Computed values

r²SCAN predicts that the TaNbCu2Al2(211) surface (Amm2, No. 38) has a γ_surf of 2.41 J m⁻².